## rhombohedral ordered Mg₀.₅Zn₀.₅O (R3̄m)
SevenNet-0 (machine-learned potential) results
mean atomic volume: 9.9 Å³ per atom

## rhombohedral Li₂Ni₃O₈Ta (R3̄m)
PBE+U results
mean atomic volume: 10.6 Å³ per atom

## trigonal CeCu₂LaSn₂ (P3̄m1), +1.5% (112̄0) biaxial strain
GGA-PBE results
mean atomic volume: 24.9 Å³ per atom

## ScInN2 (P-6m2), +3.6% uniaxial strain along [0001]
PET-OMat-S (machine-learned potential) results
mean atomic volume: 14.7 Å³ per atom